Simulation summary

Lu₄SeS₃ (Pm3̄m); PET-OMAD-S (machine-learned potential); bulk modulus 57 GPa
HfGeSi₄N₈ (Pm); GFN1-xTB (tight binding); bulk modulus 115 GPa
CsKZnS₂O₆ (R3m); SevenNet-0 (machine-learned potential); bulk modulus 37 GPa
TaNb (Pm-3m); DFT (PBEsol); bulk modulus 192 GPa
rock-salt niobium(IV) carbide; DFT (r2SCAN); bulk modulus 313 GPa; vs measured: bulk modulus = 320 GPa (298 K, isothermal)
Ga₃AlN₃P (Cm); PET-MAD-S 1.6 (machine-learned potential); bulk modulus 154 GPa
BaTa₂O₆ (barium metatantalate) (Pbam); SevenNet-l3i5+D3(BJ) (machine-learned potential); bulk modulus 128 GPa
Sr2NF (R-3m); PET-MAD-S 1.6 (machine-learned potential); bulk modulus 57 GPa
Ti3PtSi4 (Pm); PET-MAD-S 1.6 (machine-learned potential); bulk modulus 124 GPa
Ru₃Ni (Pmmm); PET-OMat-S (machine-learned potential); bulk modulus 271 GPa
Zr₃TiRe₈ (P3m1); DFT (PBEsol); bulk modulus 272 GPa
Cu₄InGa₃O₈ (P3̄m1); SevenNet-0+D3(BJ) (machine-learned potential); bulk modulus 142 GPa
SnS₂ (stannic sulfide) (Fd3̄m); DFT (PBE); bulk modulus 38 GPa; vs measured: SnS2 (berndtite, P-3m1): bulk modulus = 29 GPa (single crystal, linear P-V fit to 5 GPa, static compression)
HgZn3S2Te2 (Cm); DFT (PBEsol); bulk modulus 55 GPa
NaLi₃H₄ (Pm3̄m); r2SCAN+D4; bulk modulus 32 GPa
SnGe₂SeTe₂ (P3m1); PET-MAD-S 1.6 (machine-learned potential); bulk modulus 28 GPa